DFT results

Compound	Space group	Case	Theory	Result
rhombohedral Y₂ScAlO₆	No. 148	-	PBEsol	Debye temperature (elastic) 583.8 K
orthorhombic GaAl₂N₃	No. 36	neutral nitrogen vacancy (VN) (site 3 of 3), 48-atom supercell	PBEsol	total magnetization of the cell 1 μB; largest atomic spin magnetic moment 0.038 μB